compound & system & functional & remark & lower limit of log10(uptake rate on oxidized TiN / uptake rate on SiO$_2$) at 250 °C & upper limit of log10 of the uptake rate on oxidised TiN over that on SiO$_2$ at 250 °C \\
\hline
TiN(111) having a complete layer of O at the next N positions with H on one O in three, as against amorphous SiO$_2$ with 4.1 OH/nm² & initial uptake of tricarbonyl(trimethylenemethane)ruthenium after the inhibitor acetic acid (100 Pa; a layer with a one-molecule gap in each cell wherever it stays), precursor at 10 Pa & transition-state theory on r2SCAN+rVV10 (no better than guessing on published processes) & this method missed its lab check on sticking probabilities; first steps on ideal surfaces, not a film's selectivity; one patch of a glass that a learned potential made; the limits are for a further step that takes 1 s or no time; the reference surface relaxed to a lower form; the slab has a lower form; this approach missed its lab check on selectivity; uptake on oxidised TiN is rough & -0.2 & 2.1 \\